Calculated properties

Within r2SCAN molecular dynamics, the recoil ejection of WCl2 from the surface of Cl-modified W(110) (4.7 Cl nm⁻² added to the bare surface) (kick along the outward normal to the group WCl2 as a whole with ligands that it shared with its neighbours, which has 10 W-W and 4 Cl-W bonds to the surface and whose W lies 1.83 Å below the highest atom, 0.85 nm² cell at 0 K) (remark: not checked against measurements) is found to have an estimated outward kinetic energy Ek retained by WCl2 after ejection by a recoil of 17.45 eV of 5.72 eV.